First-principles data

## TaRb₂F₇ [Pmmn]
DFT-HSE06 results
calculated smallest direct band-gap energy E_g,dir: 7.92 eV